At the HSE06@PBE level, the (010) surface of monoclinic MgSn2O3 [P2_1/m] (4.0 Å film) shows an electron affinity of 2.2 eV.
According to PBEsol, the (010) surface of α-PbF2 [Pnma] (7.8 Å film) (remark: doubtful: it includes the strain energy of another functional's geometry) has a surface energy of 0.4 J/m2.
According to PBEsol, orthorhombic NbMoN2 [Pmm2] has a density of states within about 0.4 eV of the Fermi level of 0.389 states/eV per atom.
At the LDA level, the (100) surface of HfO2 [Pca21] (10.4 Å film) shows an electron affinity of 3.4 eV. Experiment gives HfO2 (phase not stated) an electron affinity of 2.5 eV.
According to PBEsol, the (110) surface of tetragonal AgCoAl [I4mm] (6.1 Å film) has a density of states within about 0.2 eV of the Fermi level of 0.930 states/eV per atom.
At the PBEsol level, the (111) surface of L12 Ni3Fe [Pm-3m] (4.0 Å film) shows a work function of 5.1 eV.
At the PBEsol level, the (11-20) surface of trigonal InAlN2 [P3m1] (6.6 Å film) shows a surface energy of 1.5 J/m2.
At the r2SCAN+D3(BJ) level, a sheet of CuSnO2 [P4mm] (3 layers) (remark: doubtful) shows a density of states within about 0.2 eV of the Fermi level of 0.224 states/eV per atom.
At the PBE level, the (001) surface of tetragonal MnFeAl2Sn2 [P-4m2] (17.9 Å film) (remark: doubtful: it includes the strain energy of another functional's geometry) shows a surface energy of 0.9 J/m2.
According to PET-OMAD-S (machine-learned potential), the (001) surface of MgC2 [I4/mmm] (11.3 Å film) has a surface energy of 1.1 J/m2.
According to MACE-MPA-0 (machine-learned potential), the (100) surface of Co2GeSi [P21] (9.1 Å film) has a surface energy of 1.4 J/m2.
At the rVV10 level, Fe_W in hexagonal NbWSe4 [P-6m2] (1 in 4) shows a density of states within about 0.4 eV of the Fermi level of 0.537 states/eV per atom, a spin polarisation near the Fermi level of 18.84 %, a net spin moment of the cell of 1.241 μB and a largest spin moment on one atom of 1.649 μB.
According to r2SCAN+rVV10, trigonal InAl2As2Sb [P3m1] has a formation energy of -0.4 eV/atom.
According to r2SCAN+D3(BJ), orthorhombic Ti4N4Cl3Br [Fmm2] has a volume of 17 Å³/atom.
According to PBE, a neutral As vacancy (site 4 of 5) in Ga5Al2P2As5 [Cm] (42-atom cell, from the pure elements) has a formation energy of 3.0 eV.
At the PBEsol level, the (11-20) surface of Cd3S2Se [P-3m1] (3.9 Å film) shows an ionization potential of 5.3 eV.